Simulation summary

formula, case, theory, on-site force constant of Ni (softest direction) [eV/Å²], on-site force constant of Ni (intermediate direction) [eV/Å²], on-site force constant of Ni (stiffest direction) [eV/Å²]
AlN, "Ni_Al, -2 charge state with 1 unpaired e⁻", DFT-r2SCAN, 3.1, 7.3, 11.3